compound  space group  theory  volume [Å³/atom]
Al8Sb7As  Fmm2  DFT-PBEsol  28.5